amorphous oxide with a metal composition of In:Ga:Zn = 2:1:2, O atom (bonded to 2 In and 1 Zn; 2.92 Å from the defect) at interstitial H (charge -1; as H on metal; nearest metals In at 1.9 Å, In at 2.0 Å, Zn at 3.1 Å, Zn at 3.3 Å and Zn at 3.5 Å) by LAK on r²SCAN geometries (remark: such values missed their lab check; a learned potential made the glass; usually not the lowest form at this charge; includes a lasting rearrangement of the glass) => ¹⁷O C_Q 3.50 MHz
amorphous oxide with a metal composition of In:Ga:Zn = 1:2:1, O atom (bonded to 1 In, 2 Ga and 1 Zn; 2.49 Å from the defect) at an O vacancy (charge 0; the missing O was bonded to 1 Ga and 3 Zn; nearest metals Zn at 1.5 Å, Zn at 1.6 Å, Zn at 1.6 Å, Ga at 2.7 Å and In at 3.5 Å) by LAK on r²SCAN geometries (remark: such values missed their lab check; a learned potential made the glass; the sign means little, as η is near 1) => ¹⁷O C_Q -2.55 MHz
amorphous In-Ga-Zn oxide (In:Ga:Zn = 5:1:6), O atom (neighbours Zn at 1.93 Å (which has 4 O), Zn at 1.95 Å (3 O), In at 2.06 Å (4 O); 3.0 Å from the defect) at an O vacancy holding one H (charge -1; as H on metal; the missing O was bonded to 1 In, 1 Ga and 1 Zn; nearest metals Ga at 1.8 Å, Zn at 2.1 Å, In at 2.7 Å, In at 3.0 Å and Zn at 3.0 Å) by LAK on r²SCAN geometries (remark: such values missed their lab check; a learned potential made the glass; it may ionize in a larger cell; metals trap two of the electrons, and in HSE06 such forms are almost never as stable as charge +1; includes a lasting rearrangement of the glass) => ¹⁷O C_Q 2.66 MHz, electric-field-gradient (EFG) asymmetry η 0.85
a-InGaZnO₄ (low density, 5.53 g/cc), O atom (bonded to 2 Ga and 1 Zn; 3.05 Å from the defect) at an O vacancy (charge 0; the missing O was bonded to 2 Ga and 3 Zn; nearest metals Zn at 1.7 Å, Ga at 1.7 Å, Ga at 2.3 Å, Zn at 2.4 Å and Zn at 2.5 Å) by r²SCAN (remark: such values missed their lab check; a learned potential made the glass) => ¹⁷O C_Q 4.66 MHz, electric-field-gradient (EFG) asymmetry η 0.36
Ga-Zn-O in the amorphous phase (Ga:Zn at. ratio 1:5), O atom (of a hydroxyl; neighbours Zn at 2.00 Å (which has 4 O), Zn at 2.11 Å (4 O), Zn at 2.14 Å (4 O); H at 0.972 Å; 0.97 Å from the defect) at interstitial H (charge +1; as a hydroxyl; nearest metals Zn at 2.4 Å, Zn at 2.5 Å, Zn at 2.5 Å, Zn at 2.6 Å and Zn at 2.6 Å) by LAK on r²SCAN geometries (remark: such values missed their lab check; a learned potential made the glass) => ¹⁷O C_Q -6.90 MHz, electric-field-gradient (EFG) asymmetry η 0.10
amorphous oxide with a metal composition of In:Ga:Zn = 10:1:1, O atom (bonded to 4 In; 2.93 Å from the defect) at interstitial H (charge -1; as a hydroxyl; nearest metals Zn at 2.3 Å, Ga at 2.4 Å, In at 2.6 Å, In at 2.6 Å and In at 2.9 Å) by HSE06 on r²SCAN geometries (remark: such values missed their lab check; a learned potential made the glass; it may ionize in a larger cell; metals trap two of the electrons, and in HSE06 such forms are almost never as stable as charge +1; includes a lasting rearrangement of the glass) => ¹⁷O C_Q -1.80 MHz
amorphous oxide with a metal composition of In:Ga:Zn = 2:2:1, O atom (bonded to 2 In, 1 Ga and 1 Zn at 1.96 to 2.19 Å), defect-free, quenched sample 5 by r²SCAN (remark: such values missed their lab check; a learned potential made the glass) => ¹⁷O C_Q 4.61 MHz, electric-field-gradient (EFG) asymmetry η 0.75
amorphous In-Ga-Zn oxide (In:Ga:Zn = 3:2:1), O atom (bonded to 2 In, 1 Ga and 1 Zn at 1.94 to 2.18 Å), defect-free, quenched sample 1 by r²SCAN (remark: such values missed their lab check; a learned potential made the glass) => ¹⁷O C_Q -2.56 MHz, electric-field-gradient (EFG) asymmetry η 0.47